{"compound": "surface reaction MoO2(NH)Br(ads) + H(ads) → MoO2(NH)(ads) + HBr(ads) on Mo/N-terminated β-Mo2N(001)", "method": "harmonic transition-state theory on r2SCAN+rVV10//rev-vdW-DF2", "remark": "the same calculation in rev-vdW-DF2 missed its lab check on barriers; the program warned about an electronic state; only an estimate, as no saddle converged", "log10 k_fwd (s⁻¹ per site, unit coverages) at 200 °C": -17.9, "log10 k_fwd (s⁻¹ per site, unit coverages) at 300 °C": -12.2, "log10 k_fwd (s⁻¹ per site, unit coverages) at 400 °C": -8.1}
{"compound": "SiF2CH3* → CH3* + SiF2* on Ni/Si-terminated NiSi(111)", "method": "harmonic transition-state theory on RPBE//rev-vdW-DF2", "remark": "a stray imaginary mode, so a lower structure may lie near", "log10 of the forward rate coefficient in s⁻¹ at 200 °C": 1.6, "log10 of the forward rate coefficient in s⁻¹ at 300 °C": 3.5, "log10 of the forward rate coefficient in s⁻¹ at 400 °C": 4.9, "log10(k_rev/s⁻¹) at 300 °C, per site at unit coverages": 0.7}
{"compound": "the reaction TiBr4* → TiBr3* + Br* on Si-terminated C54-TiSi2(111) precovered with 17.6 Ti per nm²", "system": "1.36 nm² cell", "method": "harmonic transition-state theory on r2SCAN+rVV10//rev-vdW-DF2", "remark": "the same calculation in rev-vdW-DF2 missed its lab check on clean surfaces' barriers; the program warned about an electronic state; it may split as it lands; may include the slab's own magnetism; may be too fast, as any rise to the separated fragments isn't counted", "log10 of the forward rate coefficient in s⁻¹ at 200 °C": 10.9, "log10 of the forward rate coefficient in s⁻¹ at 300 °C": 11.2, "log10 of the forward rate coefficient in s⁻¹ at 400 °C": 11.4}
{"compound": "CCHCCHC* → CCHC* + CHC* on the Si-terminated TiSi(210) surface (b < c < a)", "method": "harmonic transition-state theory on rev-vdW-DF2", "remark": "this method missed its lab check on barriers; the barrier may be too low, as DFT didn't follow the whole path", "log10 of the forward rate coefficient in s⁻¹ at 200 °C": 0.0, "log10 of the forward rate coefficient in s⁻¹ at 300 °C": 2.3, "log10 of the forward rate coefficient in s⁻¹ at 400 °C": 3.9, "log10(k_rev/s⁻¹) at 300 °C, per site at unit coverages": 5.1}
{"compound": "reaction Ru(EtCp)2* → Ru(EtCp)* + (EtCp)* on Ru(10-11)", "method": "harmonic transition-state theory on RPBE//rev-vdW-DF2", "remark": "the saddle is mainly another motion than the bond's breaking; the reactant is unbound in this method, so this means little", "log10 of the forward rate coefficient in s⁻¹ at 200 °C": -1.1, "log10 of the forward rate coefficient in s⁻¹ at 300 °C": 1.5, "log10 of the forward rate coefficient in s⁻¹ at 400 °C": 3.3}
{"compound": "CHCC* → CH* + C2* on Al/Ni-terminated NiAl(110)", "method": "harmonic transition-state theory on r2SCAN+rVV10//rev-vdW-DF2", "remark": "the same calculation in rev-vdW-DF2 missed its lab check on barriers", "log10 of the forward rate coefficient in s⁻¹ at 200 °C": -1.0, "log10 of the forward rate coefficient in s⁻¹ at 300 °C": 1.4, "log10 of the forward rate coefficient in s⁻¹ at 400 °C": 3.1, "log10(k_rev/s⁻¹) at 300 °C, per site at unit coverages": 1.4}
{"compound": "the reaction CHCHCHCHCHCH2CHC* → CHCHCHCHCHCHCHC* + H* on Al-terminated θ-CuAl2(001)", "method": "harmonic transition-state theory on r2SCAN+rVV10//rev-vdW-DF2", "remark": "the same calculation in rev-vdW-DF2 missed its lab check on barriers", "log10 of the forward rate coefficient in s⁻¹ at 200 °C": 3.5, "log10 of the forward rate coefficient in s⁻¹ at 300 °C": 5.3, "log10 of the forward rate coefficient in s⁻¹ at 400 °C": 6.6, "log10(k_rev/s⁻¹) at 300 °C, per site at unit coverages": 7.1}
{"compound": "CH2CH2OH(ads) → CH2CHOH(ads) + H(ads) on the Cu(111) surface", "method": "harmonic transition-state theory on rev-vdW-DF2", "remark": "this method missed its lab check on barriers", "log10 of the forward rate coefficient in s⁻¹ at 200 °C": 5.5, "log10 of the forward rate coefficient in s⁻¹ at 300 °C": 6.9, "log10 of the forward rate coefficient in s⁻¹ at 400 °C": 7.9, "log10(k_rev/s⁻¹) at 300 °C, per site at unit coverages": 5.8}